First-principles data

| Formula | Symmetry | Method | Remark | Highest phonon wavenumber at q = 0 (without LO–TO splitting) [1/cm] |
|---|---|---|---|---|
| Cd$_{2}$Zn$_{3}$S$_{4}$Se | R3m | PET-OMat-S (machine-learned potential) | without LO-TO splitting | 321 |